Simulation summary

r2SCAN run on HgCd2Se2Te (Cm, #8) finished: directional harmonic mean hole mass ⟨1/m_h*⟩⁻¹ = 0.114 m0